Simulation summary

InGa2AlSb4 (indium gallium aluminum antimonide) (Pmm2, #25), 2 GPa by PET-OMat-S (machine-learned potential) (remark: without LO-TO splitting) => top optical phonon 326 cm-1